Simulation summary

## carborundum (P3m1, #156)
HSE06 results
calculated direct gap Eg,dir: 3.942 eV
measured: SiC (cubic, F-43m): smallest direct gap 6.0 eV (300 K)